{"compound": "hydroxylated monoclinic ZrO2(-111) facet bearing 4.5 bridging OH groups per square nanometer", "system": "reaction O-H* + Ru(EtCp)2 → O-Ru(EtCp)* + EtCpH (Ru(EtCp)2 = bis(ethylcyclopentadienyl)ruthenium) at a full inhibitor layer of aniline (bound by aniline + OH* → C6H6N* + H2O; 2.3 per nm²), less one molecule per cell,, 1.33 nm² cell", "method": "r2SCAN+rVV10", "remark": "not checked against measurements; an unconfirmed saddle", "apparent activation energy relative to the separated reactants [eV]": 1.18, "activation energy from the adsorbed state [eV]": 2.38, "ΔETS = ETS(with inhibitor) − ETS(without inhibitor), best site on each surface [eV]": 0.40}
{"compound": "amorphous Al2O3 surface with an OH density of 7.2 nm⁻²", "system": "reaction O-H* + Ru(tmm)(CO)3 → O-Ru(CO)3(tmm·H)* (Ru(tmm)(CO)3 = tricarbonyl(trimethylenemethane)ruthenium) at a full inhibitor layer of (dimethylamino)trimethylsilane (bound by SiMe3(NMe2) + H* → SiC3H9* + C2H7N; 2.7 per nm²), 1.11 nm² cell", "method": "r2SCAN+rVV10", "remark": "not checked against measurements; one patch of a glass that a learned potential made; the slab has a lower form", "apparent activation energy relative to the separated reactants [eV]": 2.04, "activation energy from the adsorbed state [eV]": 2.70, "ΔETS = ETS(with inhibitor) − ETS(without inhibitor), best site on each surface [eV]": 1.57, "reaction energy with the products still adsorbed, referenced to the separated reactants [eV]": 1.14}
{"compound": "amorphous HfO2 with 6.7 OH per nm²", "system": "reaction Hf(NEtMe)4 → HfC12H32N4(H)* (in which the surface's O-H bond parts, with what it took from the surface in brackets; Hf(NEtMe)4 = tetrakis(ethylmethylamido)hafnium) at a full inhibitor layer of acetylacetone (enol) (bound by Hacac + OH* → C5H7O2* + H2O; 3.3 per nm²), less one molecule per cell,, 1.19 nm² cell", "method": "ωB97M-V//r2SCAN+rVV10", "remark": "not checked against measurements; one patch of a glass that a learned potential made", "apparent activation energy relative to the separated reactants [eV]": 0.02, "ΔETS = ETS(with inhibitor) − ETS(without inhibitor), best site on each surface [eV]": 1.67}
{"compound": "amorphous SiO2 surface with an OH density of 4.1 nm⁻²", "system": "reaction O-H* + HfCpCl3 → O-Hf(C5H5)Cl2* + HCl (HfCpCl3 = trichloro(cyclopentadienyl)hafnium) at a full inhibitor layer of acetic acid (bound by AcOH + OH* → C2H3O2* + H2O; 3.4 per nm²), less one molecule per cell,, 1.45 nm² cell", "method": "optB88-vdW//r2SCAN+rVV10", "remark": "not checked against measurements; one patch of a glass that a learned potential made; the slab has a lower form", "apparent activation energy relative to the separated reactants [eV]": -0.47, "activation energy from the adsorbed state [eV]": 0.55, "ΔETS = ETS(with inhibitor) − ETS(without inhibitor), best site on each surface [eV]": 0.07, "reaction energy with the products still adsorbed, referenced to the separated reactants [eV]": -0.65, "overall energy change of reaction from isolated reactants to isolated products [eV]": -0.29}
{"compound": "clean TiN(100)", "system": "reaction Hf(NMe2)4 → C8H23HfN4* + H* (by C-H scission, on the surface's metal atoms; Hf(NMe2)4 = tetrakis(dimethylamido)hafnium) at a full inhibitor layer of pyridine (bound by pyridine → C5H4N* + ½ H2; 4.5 per nm²), less one molecule per cell,, 1.78 nm² cell", "method": "rev-vdW-DF2//r2SCAN+rVV10", "remark": "not checked against measurements; a higher saddle may lie on the way", "apparent activation energy relative to the separated reactants [eV]": 1.93, "ΔETS = ETS(with inhibitor) − ETS(without inhibitor), best site on each surface [eV]": 3.44}
{"compound": "clean (110) facet of Mo", "system": "reaction [C4H7O]* + Mo(CO)6 → [C4H7O]Mo(CO)5* + CO at a full inhibitor layer of butanal (bound by butanal → C4H7O* + ½ H2; 5.9 per nm²), 1.54 nm² cell", "method": "optB88-vdW//r2SCAN+rVV10", "remark": "not checked against measurements; from a constrained structure, not a true saddle", "apparent activation energy relative to the separated reactants [eV]": 3.36, "activation energy from the adsorbed state [eV]": 3.96}
{"compound": "amorphous Si42C10O64 cell representing H-free SiOC with 9 at.% C", "system": "reaction Si-C + H2 → Si-H + H-C of one molecule with one Si-C bond, at one 1.89 Å bond picked as typical, with the attacked Si bonded to 3 O and 1 C, and the leaving C to 4 Si at angles of 107°, 114° and 117° to the bond", "method": "r2SCAN on r2SCAN+rVV10 geometries", "remark": "barely checked against measurements; the glass is a bond-switching model; other bonds change too; probably about 0.2 eV too low, to judge by coupled cluster on molecules", "ETS (vs. free gas + empty glass) [eV]": 3.22, "ETS − E(lowest state of the molecule beside the bond) [eV]": 3.26}
{"compound": "amorphous Si3N4, surface groups: 4.3 NH2/nm² + 4.3 NH/nm²", "system": "reaction RuO4 → RuO4* (in which the surface's Si-N bond parts) at a full inhibitor layer of methanesulfonic acid (bound by MeSO3H + NH2* → CH3SO3* + NH3; 3.4 per nm²), 1.16 nm² cell", "method": "rev-vdW-DF2//r2SCAN+rVV10", "remark": "not checked against measurements; a structure isn't fully relaxed; from a constrained structure, not a true saddle; its edge-sharing tetrahedra may be unusually reactive; its electronic state is in doubt; one patch of a glass that a learned potential made; other bonds change too; the slab has a lower form", "apparent activation energy relative to the separated reactants [eV]": 5.20, "activation energy from the adsorbed state [eV]": 5.63, "ΔETS = ETS(with inhibitor) − ETS(without inhibitor), best site on each surface [eV]": 4.87}
{"compound": "clean (111) facet of Cu", "system": "reaction [CH3S]* + Hf(NMe2)4 → NMe2* + [CH3S]Hf(NMe2)3 (Hf(NMe2)4 = tetrakis(dimethylamido)hafnium) at a full inhibitor layer of methanethiol (bound by MeSH → CH3S* + ½ H2; 6.1 per nm²), less one molecule per cell,, 1.48 nm² cell", "method": "r2SCAN+rVV10", "remark": "not checked against measurements", "apparent activation energy relative to the separated reactants [eV]": -0.14, "activation energy from the adsorbed state [eV]": 0.65, "reaction energy with the products still adsorbed, referenced to the separated reactants [eV]": -0.42, "overall energy change of reaction from isolated reactants to isolated products [eV]": 1.05}
{"compound": "hydrogenated amorphous silicon carbonitride (a-SiCN:H, 39 at.% H, Si36N22C28H54 cell)", "system": "reaction Si-H + H2O → Si-OH + H2 of one molecule with one Si-H bond, mean over 3 typical bonds", "method": "r2SCAN+rVV10", "remark": "barely checked against measurements; the glass is a bond-switching model; probably about 0.2 eV too low, to judge by coupled cluster on molecules", "ETS (vs. free gas + empty glass) [eV]": 1.44, "ETS − E(lowest state of the molecule beside the bond) [eV]": 1.94}
{"compound": "amorphous Ta2O5 surface with an OH density of 4.7 nm⁻²", "system": "reaction [C2H3O2]* + MoCl5 → Cl* + [C2H3O2]MoCl4* at a full inhibitor layer of acetic acid (bound by AcOH + OH* → C2H3O2* + H2O; 3.9 per nm²), less one molecule per cell,, 1.27 nm² cell", "method": "optB88-vdW//r2SCAN+rVV10", "remark": "not checked against measurements; a higher saddle may lie on the way; an unconfirmed saddle; one patch of a glass that a learned potential made; other bonds change too; the slab has a lower form", "apparent activation energy relative to the separated reactants [eV]": -1.26, "activation energy from the adsorbed state [eV]": 0.46}
{"compound": "amorphous TiO2 surface with an OH density of 4.1 nm⁻²", "system": "reaction Ru(tmm)(CO)3 → Ru(tmm)(CO)2* + CO (Ru(tmm)(CO)3 = tricarbonyl(trimethylenemethane)ruthenium) at a full inhibitor layer of acetylacetone (enol) (bound by Hacac + OH* → C5H7O2* + H2O; 2.0 per nm²), less one molecule per cell,, 1.46 nm² cell", "method": "rev-vdW-DF2//r2SCAN+rVV10", "remark": "not checked against measurements; from a constrained structure, not a true saddle; one patch of a glass that a learned potential made", "apparent activation energy relative to the separated reactants [eV]": 1.17, "activation energy from the adsorbed state [eV]": 1.79, "ΔETS = ETS(with inhibitor) − ETS(without inhibitor), best site on each surface [eV]": 0.12}